Crystal; System; Theory; Remark; Co 2p3/2 binding energy (referenced to the Fermi level, calibrated to one measured line) [eV]
adsorbate-free CoSi2(111) cut to expose an intact Si-Co-Si sandwich layer; "surface Co atom (bonded to 7 Si, and to Si of the adsorbate; 0.4 Å below the adsorbate-free surface's top heavy atom) beside reacted SiCl4 (split into Cl2Si (on Co) and 2 × Cl (on Co and Si)), at a coverage of 0.91/nm²"; RPBE ΔSCF on r2SCAN+rVV10 geometries; "its lab check passed, but had no case like this; its calibration, in a metal, may not carry over; other products may be lower"; 778.99